Computed values

gas-phase dissociation Zn(OEt) → Zn + OEt by CCSD(T)//ωB97X-D3(BJ) (remark: not checked against measurements; a structure keeps a stray imaginary mode) => D_0 1.30 eV
gas-phase dissociation (SiMeCl2)2 → CH3SiCl2SiCl2CH2 + H, parent molecule: 1,1,2,2-tetrachloro-1,2-dimethyldisilane by r2SCAN-D4//ωB97X-D3(BJ) (remark: not checked against measurements) => D_0 4.13 eV
AsO2H → As(O)H + O (gas phase) by CCSD(T)//ωB97X-D3(BJ) (remark: not checked against measurements) => D_0 3.66 eV
reaction Pt(OH)2(g) → Pt(OH)(g) + OH(g) by B2GP-PLYP-D3(BJ)//ωB97X-D3(BJ) (remark: not checked against measurements; a ground state's spin is unsure) => D_0 3.45 eV
the gas-phase dissociation InEtCl → InEt + Cl by CCSD(T)//ωB97X-D3(BJ) (remark: not checked against measurements) => D_0 2.81 eV
the gas-phase dissociation TiCl(NH2)2 → TiCl(NH2) + NH2 by CCSD(T)//ωB97X-D3(BJ) (remark: not checked against measurements) => D_0 4.19 eV
the gas-phase dissociation TiH3Cl → TiH3 + Cl by PBE0-D3(BJ)//ωB97X-D3(BJ) (remark: not checked against measurements) => D_0 4.40 eV
gas-phase dissociation HfEtCl → HfCl + C2H5 by ωB97M-V//ωB97X-D3(BJ) (remark: not checked against measurements; the spin-orbit correction may lower a closed shell slightly too much) => D_0 2.90 eV
reaction NO(g) → N(g) + O(g) by CCSD(T)//ωB97X-D3(BJ) (remark: not checked against measurements) => D_0 6.35 eV
Ge2H4 → GeH2GeH + H (gas phase), parent molecule: digermene by B2GP-PLYP-D3(BJ)//ωB97X-D3(BJ) (remark: not checked against measurements) => D_0 2.80 eV
SnBr3I → SnBr2I + Br (gas phase) by ωB97M-V//ωB97X-D3(BJ) (remark: not checked against measurements) => D_0 2.85 eV
the gas-phase dissociation C2F5Cl → C2F5 + Cl, parent molecule: chloropentafluoroethane by CCSD(T)//ωB97X-D3(BJ) (remark: not checked against measurements) => D_0 3.62 eV
gas-phase dissociation SnH3(OMe) → SnH2(OMe) + H by CCSD(T)//ωB97X-D3(BJ) (remark: not checked against measurements) => D_0 3.17 eV
reaction Co(CO)(NO)(PH3)(g) → Co(CO)(PH3)(g) + NO(g) by B2GP-PLYP-D3(BJ)//ωB97X-D3(BJ) (remark: not checked against measurements; the double hybrid and the other functionals disagree; spin-contaminated) => D_0 0.77 eV
the gas-phase dissociation TaCl2 → TaCl + Cl by B2GP-PLYP-D3(BJ)//ωB97X-D3(BJ) (remark: not checked against measurements; includes a large, rough spin-orbit shift; a ground state's spin is unsure; spin-contaminated) => D_0 5.15 eV
CH2BrI → CH2Br + I (gas phase) by PBE0-D3(BJ)//ωB97X-D3(BJ) (remark: not checked against measurements) => D_0 2.11 eV